When ZnHf2C (R-3m) is calculated with MS-B86bl (remark: doubtful: it includes the strain energy of another functional's geometry), the energy of formation is -0.61 eV per atom.
We ran r2SCAN meta-GGA on Hf5TiN6 (P2/m) and found that its lattice constant a is 5.497 Å, its lattice constant b is 3.176 Å and its lattice constant c is 7.761 Å.
We ran r2SCAN meta-GGA on the neutral H interstitial in Ba3Se2Po (P-3m1) (24-atom cell) and found that its net spin moment of the cell is 1 μB.
When an In substitutional on Sn in SnRh2Y (P6_3/mmc) (1 in 8) is calculated with r2SCAN+SOC (remark: doubtful: it includes the strain energy of another functional's geometry), the substitution energy is 0.45 eV.
We ran HSE06+D3(BJ) on V3NbTe8 (R-3m) and found that its density of states within about 0.4 eV of the Fermi level is 0.300 states/eV per atom, its spin polarisation near the Fermi level is 19.11 % and its largest spin moment on one atom is 1.875 μB.
When a neutral vacancy on the Cu sublattice (9-fold site) in HfCu2Se3 (P2_1/m) (24-atom cell, from the pure elements) is calculated with HSE06+D3(BJ) (remark: doubtful: it includes the strain energy of another functional's geometry), the defect formation energy is 0.66 eV.
When P substituting for N (next to 3 Ga and 3 In) in Sc3In2GaN6 (P-3m1) (1 in 18) is calculated with r2SCAN meta-GGA, the lattice constant a is 3.262 Å, the lattice constant c is 15.81 Å, the mean distance from the doped site to its 6 nearest neighbours is 2.567 Å and the change in volume per atom is 5.418 %.
When a N substitutional on O (site 5 of 5) in U3H2O10 (P-1) (1 in 20) is calculated with LDA+U, the net spin moment of the cell is 1 μB and the largest spin moment on one atom is 0.340 μB.
We ran SCAN+rVV10 on GaTi (001) (I4_1/amd) (19.2 Å film) (remark: doubtful: it includes the strain energy of another functional's geometry) and found that its surface energy is 1.75 J/m².
When a neutral vacancy on the As sublattice in ordered Ba2AuAs0.5P0.5 (P2/m) (32-atom cell) is calculated with r2SCAN meta-GGA (remark: doubtful), the net spin moment of the cell is 0.321 μB and the largest spin moment on one atom is 0.031 μB.
We ran r2SCAN meta-GGA on neutral interstitial N in Zr4AsN2S (P-6m2) (32-atom cell) and found that its density of states within about 0.4 eV of the Fermi level is 0.376 states/eV per atom.
When a Si substitutional on Ga in Al2GaC (P6_3/mmc) (12.5% Si) is calculated with r2SCAN meta-GGA, the density of states within about 0.4 eV of the Fermi level is 0.210 states/eV per atom.